{"formula": "c-Si", "case": "(Zn_Si + In_Si) complex, charge 0, spin 1/2, about Cs symmetry, nucleus: Si with 3 Si at 2.32 to 2.36 Å and 1 In at 2.54 Å, 4.56 Å from the atom with the most spin, mean of 2 alike", "xc": "HSE06", "remark": "the cell is far too small for this state; the isotropic part lacks core polarization", "²⁹Si HFC Axx (principal value of smallest magnitude) [MHz]": -1.13, "²⁹Si principal hyperfine coupling constant (intermediate in magnitude) [MHz]": -1.19, "²⁹Si principal hyperfine coupling constant of largest magnitude [MHz]": -19.7}